Simulation summary

With LC-ωPBE-D3(BJ)/SMD//B3LYP-D4, we obtain for the aqueous cleavage of the Si-H bond of SiH(SiH3)2-H (a cluster model of silicon) by OH⁻ with N(CH3)4⁺ (3 further explicit waters, etchant at 1 mol/L, its parts already together, an alternative to the lowest path found, associative path) (remark: this method missed its lab check) an effective activation Gibbs energy at 25 °C (maximum rise above the lowest preceding minimum, reactants included) of 82.4 kJ/mol.
With DFT (r2SCAN), we obtain for the H_i–H_i complex in diamond-cubic germanium (at the measured lattice, charge 0, Cs symmetry, local vibrational mode: the 4th highest of 4, mainly a rattling of the whole H2 molecule) (remark: the cell may be too small) a Δω_harm (H → D at both defect H atoms) of -188.6 cm-1 and a harmonic isotopic frequency ratio ω_H/ω_D (D substituted at both H sites of the defect) of 1.402.
With HISS, we obtain for the O_i defect in bixbyite indium(III) oxide (net magnetization 0 μB (q = +2), 1 μB (q = +1), metastable geometry for q = +2) (remark: a lower electronic state was found; one vibration describes it poorly; the host also self-traps holes; from an extrapolated curve; such barriers missed their lab check, and real ones can be far lower) a Marcus activation energy for hole capture by the defect in charge state +1 of 0.45 eV.
With DFT (r2SCAN), we obtain for a Zn atom (bonded to 4 O and 1 H; to 4 O without the defect; 2.01 Å from the defect) at interstitial H (charge -1; as H on metal; nearest metals Zn at 1.6 Å, Zn at 2.0 Å, Ga at 2.5 Å, In at 3.2 Å and In at 3.2 Å) in a-InGaZnO (In:Ga:Zn = 4:2:3) (remark: such values missed their lab check; a learned potential made the glass; usually not the lowest form at this charge) a nuclear quadrupole coupling constant C_Q of ⁶⁷Zn of 11.6 MHz and a η_Q of 0.28.
Calculations on an N atom (in C4H11NSi; bonded to 2 C and Si) of the adsorbed product of the step N-SiH2(NEt2)* + H → N-SiH2(NEtCHMe)* + H2 (earlier: SiH2(NEt2)2 binds at N-H and loses NEt2 as HNEt2) on β-Si3N4(0001) surface with 6.0 NH2 and 6.0 NH groups per nm² (θ = 0.67 nm⁻²) with PBEsol ΔSCF on r2SCAN+rVV10 geometries (remark: its lab check passed, but had no case like this; the product may have lower forms) yield a N 1s core-electron binding energy (CEBE) from the adsorbate-free substrate's vacuum level on a scale anchored to one measured line of 403.10 eV and a ΔBE(N 1s) vs. the substrate peak of 2.55 eV.
With r2SCAN + T-matrix and Boltzmann transport, we obtain for the Na_i defect in 4H-silicon carbide (space group #186) (4H, q = +1, without phonon-carrier scattering, n_def = 1×10²⁰ cm⁻³) (remark: this method missed its lab check on dopants that give free carriers; the defect's scattering is probably a little low) an average rate of phonon scattering by defects at 2 THz of 0.097 ns⁻¹, an average rate of phonon scattering by defects at 3 THz of 0.51 ns⁻¹, an average rate of phonon scattering by defects at 4 THz of 1.7 ns⁻¹, an average rate of phonon scattering by defects at 6 THz of 9.8 ns⁻¹, an average rate of phonon scattering by defects at 8 THz of 52 ns⁻¹ and an average rate of phonon scattering by defects at 12 THz of 140 ns⁻¹.
Calculations on a 4-atom Al cluster on bare monoclinic HfO2(-111) (lowest form found, unreacted with the surface) with HSE06+D3(BJ)//r2SCAN+rVV10 (remark: the same calculation in r2SCAN+rVV10 missed its lab check; rests on an intact structure that is metastable against reacting with the surface) yield an energy gain per atom on clustering of isolated adatoms (positive if clustering is favourable) of 0.49 eV.
With ωB97M-V//ωB97X-D3(BJ), we obtain for gaseous PtOCl (name: chlorooxoplatinum) (remark: a ground state's spin is unsure; spin-contaminated) a Pt(5d) character of the hole left by vertical ionisation of 38 %, a Pt(6s) character of the hole left by vertical ionisation of 34 %, an O(2p) character of the hole left by vertical ionisation of 22 % and a root-mean-square orbital radius r_rms of the electron removed by vertical ionization of 1.4 Å.
With HSE06 on r2SCAN geometries, we obtain for an In atom (neighbours O at 2.08, 2.08, 2.16 and 2.29 Å; H at 1.81 Å; nearest metal In at 2.99 Å; 1.81 Å from the defect) at an O vacancy holding one H (charge 0; as H on metal; the missing O was bonded to 3 In; nearest metals In at 1.7 Å, Zn at 2.4 Å, In at 2.5 Å, Zn at 2.5 Å and Zn at 3.2 Å) in a-In-Zn-O (cation ratio In:Zn = 2:1) (remark: a learned potential made the glass; the structure isn't a minimum in HSE06; it may ionize in a larger cell; this form is never the stable one in HSE06) a s-like net spin within the atom's PAW radius of -0.005 electrons, a l = 1 projected spin population in the atom's PAW augmentation sphere of 0.003 electrons and a d-orbital spin population in the atom's PAW sphere of 0.010 electrons.
Calculations on the gas-phase dissociation nOctSH⁺ → CH2CH2CH2CH2CH2CH2SH + C2H5⁺ (parent molecule: 1-octanethiol) with ωB97M-V//ωB97X-D3(BJ) (remark: not checked against measurements) yield a dissociation energy (T = 0 K) of 3.06 eV.
Calculations on the transition state of the gas-phase oxidative addition Ru(chd)(CO)2 + H2 → RuH2(chd)(CO)2 (singlet path, step 2 of 2; chd: 1,3-cyclohexadiene) with ωB97X-D3(BJ) yield a breaking H–H bond length of 1.55 Å, a Mayer bond order of the hydrogen–hydrogen bond that breaks during the reaction of 0.13, a Ru–H distance for the shorter bond formed in the reaction of 1.60 Å, a MBO of the shorter Ru–H bond formed by the reaction of 0.76, a Ru···H separation for the longer bond made in the reaction of 1.61 Å and a Ru–H bond order (Mayer) for the longer of the bonds formed in the reaction of 0.74.
With B2GP-PLYP-D3(BJ)//ωB97X-D3(BJ), we obtain for the gas-phase dissociative ionization e⁻ + VCl3(OEt) → VCl2(OEt)⁺ + Cl + 2 e⁻ (remark: not checked against measurements) a reaction threshold energy from thermochemistry at 0 K of 11.40 eV.
With a collision-limit estimate on r2SCAN-D4//PBE0-D3(BJ), we obtain for the gas-phase reaction AsMe2(NCO) → AsMe2 + NCO (remark: not checked against measurements) a common logarithm of an upper bound on the high-pressure-limit rate constant in s⁻¹ at 200 °C of -17.7, a common logarithm of an upper bound on the high-pressure-limit rate constant in s⁻¹ at 300 °C of -11.4 and a common logarithm of an upper bound on the high-pressure-limit rate constant in s⁻¹ at 400 °C of -7.0.
With HSE06 on r2SCAN+rVV10 geometries, we obtain for Zn+V co-substituted rocksalt AlN (cation-site fractions: 33.3% Zn, 16.7% V) (unstressed, disorder represented by a single Al24Zn16V8N48 quasirandom cell) (remark: not checked against measurements) a valence-band-edge shift from the wurtzite phase, referenced to the anions of -0.28 eV and a LUMO level relative to the wurtzite phase's LUMO, aligned at the anions of 0.09 eV.
Calculations on a cluster of 2 Nb atoms on a WSe2 monolayer (unreacted with the surface) with r2SCAN+rVV10 (remark: this method missed its lab check) yield an energy of the heaped or upright form less the flat-lying form of 0.43 eV.
With r2SCAN on an unrelaxed geometry taken from a crystal, we obtain for gaseous W(C5H4tBu)2O (from the crystal with space group C2/c, 2 formula units per primitive cell, hypothetical packing copied from the Mo analogue) an energy of the S = 1 state relative to the S = 0 state of 154 kJ/mol.
Calculations on Cl atom loss on electron ionization of gaseous Hf(CF3)Cl3 leaving a rearranged Hf(CF3)Cl2⁺ cation and 2 free electrons with ωB97M-V//ωB97X-D3(BJ) (remark: not checked against measurements) yield a reaction threshold energy from thermochemistry at 0 K of 11.01 eV.
Calculations on wurtzite AlN doped with 8.33% Sc on the cation sites ((0001) film, ε_xx = ε_yy = -3%, single SQS cell (Al44Sc4N48)) with r2SCAN+rVV10 yield a cell volume normalized per cation site of 20.46 Å3, a c/a axial ratio of 1.669, an average internal parameter u of 0.3746 and an average biaxial film stress σ_f (compressive negative) of -14.8 GPa.
Calculations on bis(ethylcyclopentadienyl)ruthenium adsorbed on a full inhibitor layer of trimethoxy(propyl)silane (bound by Si(nPr)(OMe)3 → SiC5H13O2* + CH2O* + ½ H2; 2.0 per nm²) on clean (110) facet of Mo (1.54 nm² surface unit cell, gas-phase pressure of 10 Pa) with transition-state theory on r2SCAN+rVV10 (remark: not checked against measurements; with estimated vibrations) yield a common logarithm of the fraction of sites occupied by the intact molecule at equilibrium at 250 °C, disregarding reactions of -7.6.
Calculations on Cl⁺ fragment ion production via e⁻ + HfFCl3 → HfFCl2 + Cl⁺ + 2e⁻ in the gas phase with ωB97M-V//ωB97X-D3(BJ) (remark: not checked against measurements) yield a reaction threshold energy from thermochemistry at 0 K of 18.24 eV.
With ωB97M-V//ωB97X-D3(BJ), we obtain for the gas-phase dissociative ionization e⁻ + AlMe(hfac) → AlMe + hfac⁺ (rearranged) + 2 e⁻ (hfac: hexafluoroacetylacetonato) (remark: not checked against measurements) a reaction threshold energy from thermochemistry at 0 K of 15.20 eV.
Calculations on crystalline InGaZnO4 (R3m) containing 7.7×10²⁰ cm⁻³ of substitutional H on 1.56% of the O positions (crystal with Ga and Zn in separate layers, periodic array of neutral dopants, site beside 1 Ga and 3 Zn, at the undoped r2SCAN lattice, no spin-orbit coupling) with TASK on r2SCAN geometries (remark: not checked against measurements) yield an energy shift of the top of the valence band on doping, with the cores of the host atoms lined up of -0.057 eV, a spectral weight retained by the valence band edge of 86 %, a hydrogen character of the valence band edge of 0.0 %, a ΔE_C on doping (host-core aligned) of 0.046 eV, a CBM spectral weight of 96 % and a CBM weight on H of 1.0 %.
Calculations on HNO3 on α-cristobalite SiO2(101) with 4.9 single silanols per nm² (molecularly adsorbed at 0.61 per nm²) with RPBE-D3//r2SCAN+rVV10 (remark: the same calculation in r2SCAN+rVV10 missed its lab check) yield an adsorption energy (negative if bound) of -0.52 eV.
With rev-vdW-DF2//r2SCAN+rVV10, we obtain for the reaction HBr(g) → Br(surface) + 1/2 H2(g) on initially unpassivated silver (100) surface with bromine adsorbed to an areal density of 6.0 atoms/nm² (1.33 nm² surface cell) (remark: r2SCAN+rVV10 missed its lab check) a mean ΔE_rxn from zero up to this coverage of -1.25 eV.